Zn$_{2}$AlNO$_{2}$ (space group Cmc2$_{1}$, No. 36) by PBEsol+D3(BJ) -> hole effective mass (harmonic mean over directions) 0.974 m0
La2Y2TeSe3At4 (space group Cm) by rev-vdW-DF2 -> hole effective mass (harmonic mean over directions) 0.535 m0, mixing energy relative to La$_{4}$TeSe$_{3}$At$_{4}$ and Y$_{4}$TeSe$_{3}$At$_{4}$ in the Cm structure 11.76 meV/atom
Na-Li-Be-Bi compound NaLiBe$_{2}$Bi$_{2}$ (space group P$\bar{3}$m1, No. 164) by DFT-PBEsol (remark: doubtful: the gap is so narrow that the bands may be inverted) -> hole effective mass (harmonic mean over directions) 0.133 m0
Re$_{2}$MoS$_{3}$Se$_{2}$Te (space group Cm, No. 8) by r2SCAN+D3(BJ) (remark: doubtful: the gap is so narrow that the bands may be inverted) -> hole effective mass (harmonic mean over directions) 1.401 m0